Calculated properties

ωB97M-V//ωB97X-D3(BJ) run on gas-phase dissociative electron attachment e⁻ + BMe2(NMe2) → BMe(NMe2)⁻ + CH3 (remark: not checked against measurements) finished: thermochemical threshold energy at 0 K = 4.49 eV
r²SCAN-D4//ωB97X-D3(BJ) run on the gas-phase dissociative electron attachment e⁻ + Cl2O → ClO⁻ + Cl (remark: not checked against measurements) finished: thermochemical threshold energy at 0 K = -0.73 eV
ωB97M-V//ωB97X-D3(BJ) run on the gas-phase dissociative electron attachment e⁻ + Pd(CO)4 → Pd(CO)3⁻ + CO (remark: not checked against measurements) finished: thermochemical threshold energy at 0 K = -0.23 eV
r²SCAN-D4//ωB97X-D3(BJ) run on gas-phase dissociative ionization e⁻ + Hf(OMe)2 → Hf(OMe)⁺ + OCH3 + 2 e⁻ (remark: not checked against measurements) finished: thermochemical threshold energy at 0 K = 10.92 eV
ωB97M-V//ωB97X-D3(BJ) run on gas-phase dissociative electron attachment e⁻ + SnH3Et → SnH3 + C2H5⁻ (remark: not checked against measurements) finished: thermochemical threshold energy at 0 K = 2.97 eV
CCSD(T)//ωB97X-D3(BJ) run on electron-impact fragmentation of Ni(O)H gas into the cation NiO⁺ and the atomic anion H⁻ (remark: not checked against measurements; a ground state's spin is unsure) finished: thermochemical threshold energy at 0 K = 10.27 eV
PBE0-D3(BJ)//ωB97X-D3(BJ) run on the gas-phase ion-pair formation e⁻ + VO(OiPr)2 → VO(OiPr)⁻ + OiPr⁺ (rearranged) + e⁻ (remark: not checked against measurements) finished: thermochemical threshold energy at 0 K = 8.51 eV
CCSD(T)//ωB97X-D3(BJ) run on gas-phase dissociative electron attachment e⁻ + CF3C≡CF → CF3CC + F⁻, parent molecule: tetrafluoropropyne (remark: not checked against measurements) finished: thermochemical threshold energy at 0 K = 2.25 eV
PBE0-D3(BJ)//ωB97X-D3(BJ) run on gas-phase dissociative electron attachment e⁻ + Fe(OH)(Me-amd) → Fe(Me-amd)⁻ + OH, Me-amd: N,N'-dimethylacetamidinato (remark: not checked against measurements) finished: thermochemical threshold energy at 0 K = 4.25 eV
B2GP-PLYP-D3(BJ)//ωB97X-D3(BJ) run on gas-phase dissociative electron attachment e⁻ + Ge(allyl)Cl3 → GeCl3⁻ + allyl (remark: not checked against measurements) finished: thermochemical threshold energy at 0 K = -1.06 eV
r²SCAN-D4//ωB97X-D3(BJ) run on Br⁻ production by DEA to gas-phase GeBr2I2 with GeBrI2 as the neutral fragment (remark: not checked against measurements) finished: thermochemical threshold energy at 0 K = -0.44 eV
B2GP-PLYP-D3(BJ)//ωB97X-D3(BJ) run on gas-phase dissociative electron attachment e⁻ + Si(NH2)(NMe2)3 → Si(NMe2)3 + NH2⁻ (remark: not checked against measurements) finished: thermochemical threshold energy at 0 K = 4.04 eV
ωB97M-V//ωB97X-D3(BJ) run on gas-phase dissociative electron attachment e⁻ + Ta(NtBu)(NEt2)2 → Ta(NEt2)2 + NtBu⁻ (remark: not checked against measurements) finished: thermochemical threshold energy at 0 K = 5.58 eV
PBE0-D3(BJ)//ωB97X-D3(BJ) run on ion-pair dissociation of gaseous Au(PH3) into Au⁻ and PH3⁺ by electron impact (remark: not checked against measurements) finished: thermochemical threshold energy at 0 K = 8.59 eV
B2GP-PLYP-D3(BJ)//ωB97X-D3(BJ) run on the gas-phase dissociative electron attachment e⁻ + MgH(NEtMe) → MgH + NEtMe⁻ (remark: not checked against measurements) finished: thermochemical threshold energy at 0 K = 2.41 eV
PBE0-D3(BJ)//ωB97X-D3(BJ) run on gas-phase dissociative electron attachment e⁻ + TaCl4(SMe) → TaCl3(SMe)⁻ + Cl (remark: not checked against measurements) finished: thermochemical threshold energy at 0 K = 2.13 eV